Calculated properties

1. amorphous InGaZnO<sub>4</sub> quenched at 3 K/ps, Zn atom (bonded to 4 O at 1.86 to 2.10 Å), defect-free, melt-quenched sample 8: HSE06 on r²SCAN geometries (remark: such values missed their lab check; a learned potential made the glass) ⁶⁷Zn quadrupolar coupling constant C_Q -32.1 MHz